Within MACE-MPA-0 (machine-learned potential), trigonal HfTa2C3 [#164] (remark: without LO-TO splitting) is found to have a maximum zone-center phonon frequency (no LO-TO splitting) of 574 1/cm.

tetragonal Co2NbSi2 [#139] (+2.4% biaxial strain parallel to (100), zero out-of-plane strain) was studied in HSE06 (remark: without LO-TO splitting), where its maximum zone-center phonon frequency (no LO-TO splitting) equals 511 1/cm.

half-Heusler MgPtSb ((110) biaxial strain, ε = -1%) was studied in HSE06 (remark: without LO-TO splitting), where its maximum zone-center phonon frequency (no LO-TO splitting) equals 250 1/cm.

Within MACE-MPA-0 (machine-learned potential), trigonal Li4Se3S [#156] (remark: without LO-TO splitting) is found to have a maximum zone-center phonon frequency (no LO-TO splitting) of 312 1/cm.

Within HSE06, Ca3SeC3 [P-6m2] (-0.75% uniaxial strain along [0001]) (remark: without LO-TO splitting) is found to have a maximum zone-center phonon frequency (no LO-TO splitting) of 1767 1/cm.

Cs5AuI4 [I4/mmm] was studied in r2SCAN+D3(BJ) (remark: without LO-TO splitting), where its maximum zone-center phonon frequency (no LO-TO splitting) equals 78 1/cm.

orthorhombic CaLuGaSi [#38] was studied in PET-MAD-S 1.6 (machine-learned potential) (remark: without LO-TO splitting), where its maximum zone-center phonon frequency (no LO-TO splitting) equals 280 1/cm.

Z-phase TaCrN [P4/nmm] (+1.5% biaxial strain in the (001) plane, other dimensions held) was studied in PBEsol (remark: without LO-TO splitting), where its maximum zone-center phonon frequency (no LO-TO splitting) equals 579 1/cm.

Within PET-OMat-S (machine-learned potential), CsRbLi2Te2 [P4mm] (remark: without LO-TO splitting) is found to have a maximum zone-center phonon frequency (no LO-TO splitting) of 300 1/cm.

monoclinic Au2ZnSiSe2S2 [#5] was studied in HSE06 (remark: doubtful: it relaxed to a cell whose proportions differ from the given one's by over 8%; without LO-TO splitting), where its maximum zone-center phonon frequency (no LO-TO splitting) equals 521 1/cm.

Within PBEsol, hexagonal HfMoB4 [#191] (remark: without LO-TO splitting) is found to have a maximum zone-center phonon frequency (no LO-TO splitting) of 809 1/cm.

Within PET-OMAD-S+D3(BJ) (machine-learned potential), trigonal Sn4ZrS4Se6 [#156] (remark: without LO-TO splitting) is found to have a maximum zone-center phonon frequency (no LO-TO splitting) of 325 1/cm.

Within PBEsol, rhombohedral KYSe2 [#160] (remark: without LO-TO splitting) is found to have a maximum zone-center phonon frequency (no LO-TO splitting) of 216 1/cm.

rhombohedral Sr2AuO2Cl [#166] was studied in vdW-DF2 (remark: without LO-TO splitting), where its maximum zone-center phonon frequency (no LO-TO splitting) equals 523 1/cm.

Within r2SCAN+rVV10, rhombohedral InGeS [#166] (remark: without LO-TO splitting) is found to have a maximum zone-center phonon frequency (no LO-TO splitting) of 293 1/cm.

Within r2SCAN, FeSi-type PtAl (+2.4% axial strain in the [111] direction) (remark: without LO-TO splitting) is found to have a maximum zone-center phonon frequency (no LO-TO splitting) of 339 1/cm.